1. CCHCHCHC(ads) on O-precovered Ir(111) with an O areal density of 5.8 × 10^14 cm⁻², 1.03 nm² cell: r2SCAN+rVV10//rev-vdW-DF2 (remark: the same calculation in rev-vdW-DF2 missed its lab check on clean surfaces; the layer rearranges into a higher form than its reference, and a lower one may exist) ΔE_form (ref. CH4(g) and H2(g)) 6.00 eV, change in E_ads with respect to the pristine surface (positive = less strongly bound) 1.23 eV